- Heusler ScCu2In (Fm-3m): PET-OMat-S (machine-learned potential) lowest optical phonon at the zone centre (negative if imaginary) 114.0 cm⁻¹